| Formula | Symmetry | Case | experiment | Method | Remark | Result |
|---|---|---|---|---|---|---|
| Ti$_2$GeSi$_3$ | P2/c | +3% biaxial (001) strain at constant perpendicular cell length | - | PBEsol | - | DOS within ~0.4 eV of E$_F$ 0.371 states/eV per atom; strain-induced change in total energy 23.32 meV/atom; mean biaxial stress (tension positive) 8.561 GPa |
| thiospinel CoNi$_2$S$_4$ | - | (100)-plane biaxial strain: -2% | - | PBE | - | DOS within ~0.4 eV of E$_F$ 0.540 states/eV per atom; strain-induced change in total energy 7.520 meV/atom; mean biaxial stress (tension positive) -4.026 GPa |
| Cu$_2$FeSSe$_2$ | P3m1 | +1% uniaxial deformation along [11$\bar{2}$0] | - | PBEsol | - | DOS within ~0.4 eV of E$_F$ 0.505 states/eV per atom; electron spin polarization in an energy window around E$_F$ -12.90 %; largest on-site spin moment 2.576 μ_B; strain-induced change in total energy 0.384 meV/atom; uniaxial stress (+ tensile, − compressive) 0.706 GPa |
| HfNb5C5 | Cm | - | - | PBEsol | - | DOS within ~0.4 eV of E$_F$ 0.286 states/eV per atom |
| LaVO3 | Pnma | -1% biaxial strain in the (001) plane | unstrained LaVO3 (Pnma): ordered moment 1.2 μB (for V) | PBEsol | - | DOS within ~0.4 eV of E$_F$ 0.489 states/eV per atom; electron spin polarization in an energy window around E$_F$ 94.94 %; largest on-site spin moment 1.704 μ_B |
| PdSe2 | Pa-3 | - | - | revTPSS | - | DOS within ~0.4 eV of E$_F$ 0.571 states/eV per atom |
| LiVF$_4$ | I4$_1$md | +3.6% biaxial (100) strain at constant perpendicular cell length | - | PBE | doubtful | DOS within ~0.4 eV of E$_F$ 0.503 states/eV per atom; electron spin polarization in an energy window around E$_F$ 100 % |
| TiCrAlC | P$\bar{6}$m2 | P3m1 configuration, 0% heteroatomic pairs | - | PBE | - | DOS within ~0.4 eV of E$_F$ 0.599 states/eV per atom |
| NbTi$_2$MoS$_8$ | P$\bar{6}$m2 | +1.6% uniaxial deformation along [11$\bar{2}$0] | - | optB88-vdW | - | DOS within ~0.4 eV of E$_F$ 0.387 states/eV per atom |
| LaMn$_4$Zn$_8$ | I4/mmm | - | - | PBEsol | - | DOS within ~0.4 eV of E$_F$ 0.875 states/eV per atom; electron spin polarization in an energy window around E$_F$ -27.56 %; largest on-site spin moment 2.540 μ_B |
| zeta-FeZn$_{13}$ | - | - | - | PBE | - | DOS within ~0.4 eV of E$_F$ 0.295 states/eV per atom |
| Mo3ReS8 (molybdenum rhenium sulfide) | Imm2, orthorhombic | - | - | GFN1-xTB (tight binding) | - | DOS within ~0.4 eV of E$_F$ 0.238 states/eV per atom |
| TaNbN$_2$ | P$\bar{3}$m1 | P$\bar{3}$m1 configuration, 25% heteroatomic pairs | - | PBE | - | DOS within ~0.4 eV of E$_F$ 0.187 states/eV per atom |
| PtSTe | Cm | - | - | LDA | - | DOS within ~0.4 eV of E$_F$ 0.305 states/eV per atom |
| Ge4Si5C3 | P3m1 | at 2 GPa | - | PBE+D3(BJ) | doubtful | DOS within ~0.4 eV of E$_F$ 0.155 states/eV per atom |
| Sr$_2$Ag$_5$Zn$_5$ | P6mm | - | - | PW91 | doubtful | DOS within ~0.4 eV of E$_F$ 0.478 states/eV per atom |
| MgRuSn$_4$ | I4/mcm | (001)-plane biaxial strain: -1.2% | - | PBE | doubtful | DOS within ~0.4 eV of E$_F$ 0.251 states/eV per atom |
| TaW$_3$Se$_5$Te$_3$ | Pm | +0.75% uniaxial deformation along [100] | - | PBE+D3(BJ) | doubtful | DOS within ~0.4 eV of E$_F$ 0.291 states/eV per atom |
| WSn3STe7 | Pm | - | - | LDA | - | DOS within ~0.4 eV of E$_F$ 0.542 states/eV per atom |
| C14 TiMn$_2$ | - | -2.25% biaxial (0001) strain at constant perpendicular cell length | - | rSCAN | - | DOS within ~0.4 eV of E$_F$ 1.149 states/eV per atom |
| Ti2NbVO8 | Cmm2 | at 6 GPa | - | RPBE | - | DOS within ~0.4 eV of E$_F$ 0.376 states/eV per atom; electron spin polarization in an energy window around E$_F$ 77.91 %; largest on-site spin moment 1.448 μ_B |
| HfWNbC$_3$ | P$\bar{3}$m1 | at a pressure of 15 GPa | - | PBEsol | - | DOS within ~0.4 eV of E$_F$ 0.334 states/eV per atom |
| TaNb5N6 | Cm | +3% biaxial strain in the (001) plane, other dimensions held | - | LDA | - | DOS within ~0.4 eV of E$_F$ 0.227 states/eV per atom |
| γ′-Fe$_4$C | - | AFM stacking of FM (111) layers | - | PBE | - | DOS within ~0.4 eV of E$_F$ 1.250 states/eV per atom; largest on-site spin moment 2.962 μ_B; ΔE relative to the FM-initialized calculation 114.8 meV per Fe atom |
| TaVN$_2$ | P3m1 | -2% uniaxial deformation along [0001] | - | r²SCAN | - | DOS within ~0.4 eV of E$_F$ 0.536 states/eV per atom; uniaxial stress (+ tensile, − compressive) -11.47 GPa |
| Ru$_3$NiSi$_8$ | R$\bar{3}$m | - | - | LAK | - | DOS within ~0.4 eV of E$_F$ 0.383 states/eV per atom |
| SnSSe | Imm2 | at the lattice parameters of MoSSe | - | PBE | - | DOS within ~0.4 eV of E$_F$ 0.510 states/eV per atom |
| PtPdSi$_2$ | Cc | +3% biaxial (010) strain at constant perpendicular cell length | - | PBE | - | DOS within ~0.4 eV of E$_F$ 0.272 states/eV per atom; strain-induced change in total energy 27.30 meV/atom; mean biaxial stress (tension positive) 8.912 GPa |
| BiAsS$_2$ | P3m1 | at the lattice parameters of BiAsSe$_2$ | - | PBE+D3 | - | DOS within ~0.4 eV of E$_F$ 0.131 states/eV per atom |
| copper iron selenide | P$\bar{4}$2m | (001)-plane biaxial strain: -3% | - | PBEsol | - | DOS within ~0.4 eV of E$_F$ 0.408 states/eV per atom; largest on-site spin moment 2.678 μ_B; strain-induced change in total energy 8.366 meV/atom; mean biaxial stress (tension positive) -2.332 GPa |
| GeSi$_5$C$_5$Sn | P3m1 | (0001)-plane biaxial strain: -0.5% | - | revTPSS | - | DOS within ~0.4 eV of E$_F$ 0.127 states/eV per atom |
| SRO | Pnma | -3% uniaxial deformation along [001] | - | LDA | - | DOS within ~0.4 eV of E$_F$ 0.830 states/eV per atom |